First-principles data

Task: estimate the HSE06 result for Ir substituting for Ga in GaAs (charge 0, spin 1, about Cs symmetry, nucleus: Ga with 4 As at 2.45 to 2.47 Å, 4.04 Å from the atom with the most spin, mean of 3 alike) (remark: the ground state is unsure; the isotropic part lacks core polarization).
Answer: isotropic ⁶⁹Ga hyperfine coupling a 73.7 MHz and axial ⁶⁹Ga hyperfine coupling b (A∥ = a + 2b) 3.41 MHz